Calculated properties

A two-dimensional crystal of alpha-anhydrous magnesium chloride (1 layer) was studied in PBEsol+D3, where its E_vac − E_CBM equals 2.12 eV.

A neutral tantalum vacancy defect (Vac_Ta) (next to 12 Al) in Al₅CuTa₂ (P4/mmm, #123) (32-atom cell, from the pure elements) was studied in GAM, where its formation enthalpy equals 3.19 eV.

ErSeO3Cl (Pnma) was studied in DFT (r2SCAN), where its maximum spin magnetic moment on a single atom equals 2.917 μB.

Within r2SCAN+D3(BJ), selenium incorporated on the tellurium sublattice (Se_Te) (3-fold site) in Sb₄Te₃ (R3̄m, #166) (1 in 12) is found to have a substitutional energy of -0.15 eV.

Within DFT (PBEsol), the (0001) surface of Eu (P63/mmc) (12.2 Å film) is found to have a spin polarization near the Fermi level of 45.17 % and a maximum spin magnetic moment on a single atom of 7.292 μB.

Within vdW-DF3-opt1, palladium incorporated on the aluminum sublattice (Pd_Al) (site 2 of 2) in D022 titanium trialuminide (I4/mmm, #139) (1 in 27) (remark: doubtful: it includes the strain energy of another functional's geometry) is found to have a substitutional energy of -0.19 eV.

A sheet of In2Ga2SSe3 (Pm) (2 layers) was studied in DFT (r2SCAN) (remark: doubtful), where its ionization potential equals 6.03 eV.

Within MACE-MPA-0 (machine-learned potential), Cu₂Li₃Ni₇ (Pmm2, #25) is found to have a cell volume per atom of 11.4 Å³ per atom.

Within hybrid DFT (HSE06), a (110) slab of RuZr₃O (Cmcm, #63) (9.4 Å film) is found to have an E_vac − E_F of 3.25 eV.

SrCaCu2Cl8 (I422) was studied in DFT (LDA), where its net magnetic moment μ equals 0.09 μB per atom.

A (112̄0) slab of NiCoFe₂ (R3m, #160) (4.9 Å film) was studied in DFT (LDA) (remark: doubtful: the cells may differ in a second way, such as a distortion that only some of them made, so their differences needn't come from the stated change), where its E_vac − E_F equals 4.06 eV.

Within TASK, a (010) slab of CrMo (Cmmm, #65) (12.8 Å film) is found to have an electronic DOS in a window of about ±0.2 eV centered on the Fermi energy of 0.696 states/eV per atom.

Within optPBE-vdW, Bi₂GaBa₇O₂ (I4/mmm, #139) (remark: doubtful: it includes the strain energy of another functional's geometry) is found to have an enthalpy of formation of -1.46 eV per atom.

Within DFT (r2SCAN), a (100) slab of AcOCl (actinium oxychloride) (P4/nmm, #129) (4.2 Å film) is found to have an ionization potential of 6.67 eV.

A (001) slab of GaMgAs (C2, #5) (15.0 Å film) was studied in PET-OMAD-S (machine-learned potential), where its surface energy γ equals 0.32 J m⁻².

Within r2SCAN+rVV10, a neutral native tellurium interstitial (Teᵢ) in NiHf₆Te₂ (P31m, #157) (27-atom cell, from the pure elements) (remark: doubtful: it includes the strain energy of another functional's geometry) is found to have a formation enthalpy of 2.90 eV.

Within DFT (r2SCAN), a (101) slab of AmOCl (americium(III) oxychloride) (P4/nmm, #129) (10.2 Å film) is found to have a maximum spin magnetic moment on a single atom of 5.433 μB.

Within r2SCAN+D3(BJ)-ATM, Zr₄C₃Si (P6₃/mmc, #194) (remark: doubtful) is found to have an electronic DOS in a window of about ±0.4 eV centered on the Fermi energy of 0.198 states/eV per atom.

Within HISS, the (100) surface of Ni5Ge (C2/m) (14.7 Å film) (remark: doubtful: it includes the strain energy of another functional's geometry) is found to have a surface energy γ of 0.94 J m⁻².

Within WC, a (010) slab of AgLaSrSTe₂ (Cmcm, #63) (7.2 Å film) (remark: doubtful: it includes the strain energy of another functional's geometry) is found to have a surface energy γ of 0.55 J m⁻².

Within PBEsol+DMFT, the (10-10) surface of VIrGa (P-62m) (18.6 Å film) (remark: doubtful: the result may owe much to the strain of another method's geometry) is found to have a largest screened d-shell local moment in the paramagnetic phase of 0.848 μB, a largest instantaneous d-shell magnetic moment of 2.104 μB and a ratio of the quasiparticle effective mass to the band mass of 1.403.

Sc3Ru2IrAl3 (P-62m) was studied in DFT (LDA) (remark: doubtful: it includes the strain energy of another functional's geometry), where its enthalpy of formation equals -0.68 eV per atom.

Hf3TaS2Se6 (P2/m) was studied in r2SCAN+D3(BJ), where its cell volume per atom equals 23.6 Å³ per atom.

SnRh₂Y (I4/mmm, #139) was studied in hybrid DFT (HSE06), where its electronic DOS in a window of about ±0.2 eV centered on the Fermi energy equals 0.263 states/eV per atom and its mean carrier speed at the Fermi energy equals 7.774 10⁵ m/s.

A (001) slab of ZrCr₂S₄ (C2/m, #12) (5.4 Å film) was studied in DFT (r2SCAN), where its electronic DOS in a window of about ±0.2 eV centered on the Fermi energy equals 0.229 states/eV per atom, its spin polarization near the Fermi level equals 15.09 % and its maximum spin magnetic moment on a single atom equals 2.063 μB.

Within hybrid DFT (HSE06), Ta substituting for Ge in rutile GeO2 (P42/mnm) (1 in 16) (remark: doubtful) is found to have a substitutional energy of -1.63 eV.

Within r2SCAN+D3(BJ)-ATM, a (010) slab of ZnMgS₂ (Pnma, #62) (3.7 Å film) (remark: doubtful: the cells may differ in a second way, such as a distortion that only some of them made, so their differences needn't come from the stated change) is found to have a computed smallest direct gap of 3.838 eV.

Within r2SCAN+SOC, scandium incorporated on the titanium sublattice (Sc_Ti) in MoTiHfSi₆ (P2, #3) (1 in 4) is found to have an electronic DOS in a window of about ±0.4 eV centered on the Fermi energy of 0.276 states/eV per atom.

A neutral carbon vacancy defect (Vac_C) (next to 6 Nb) in Al₂CrNb₃C₂ (P3m1, #156) (32-atom cell, from the pure elements) was studied in hybrid DFT (HSE06) (remark: doubtful: it includes the strain energy of another functional's geometry), where its formation enthalpy equals 2.46 eV.

Within HISS, wurtzstannite copper zinc silicon selenide is found to have a computed widest gap in the density of states around E_F of 2.252 eV and a computed E_LUMO − E_HOMO of 2.252 eV. Experiment gives it a band gap of 2.2 eV (wurtz-stannite, 300 K, indirect).

Within hybrid DFT (HSE06), a (101) slab of SnSr₄P (P4/mmm, #123) (8.7 Å film) is found to have a computed band gap of 0.00 eV.

Pd₂Rb₃CsH₈ (P4̄, #81) was studied in DFT (r2SCAN), where its volumetric mass density equals 3.303 g cm⁻³, its avg. NN distance r_NN equals 2.036 Å, its unit-cell edge length a equals 5.959 Å, its unit-cell edge length c equals 8.640 Å, its average distance from Cs to its 8 nearest neighbors equals 3.100 Å and its average distance from Rb to its 8 nearest neighbors equals 3.018 Å.